Simulation summary

With MACE-MPA-0 (machine-learned potential), we obtain for YCuZnAl2 (I4mm) an atomic volume of 18.1 Å³/atom.
Calculations on Lu$_{4}$N$_{3}$ (No. 139) with DFT (PBEsol) yield an atomic volume of 15.0 Å³/atom.
With DFT (r2SCAN), we obtain for ZrFeRhGa (F-43m) (at 3 GPa) an atomic volume of 14.3 Å³/atom.
Calculations on H$_{5}$NCl$_{2}$ (No. 44) with HSE06+D3 yield an atomic volume of 13.9 Å³/atom.